DFT results

We ran r2SCAN+rVV10 on Si(100)-(2×1), with one H on each dimer atom, after replacing 5.1 H per nm² by Br (1.18 nm² cell) and found that its mean Bader charge of added Br bonded to 1 Si is -0.68 e and its mean bonded Br-Si interatomic distance, added Br attached to 1 Si is 2.229 Å.